Computed values

Be2GeSiAs4 (P222_1, No. 17) by r2SCAN+rVV10 => B0 82 GPa
Pb2HfO6 (Pbcn, No. 60) by the Wannier-Mott model (on r2SCAN's masses and permittivity) (remark: by the Wannier-Mott model) => calculated exciton binding energy Eb accounted for in the optical band gap 0.09 eV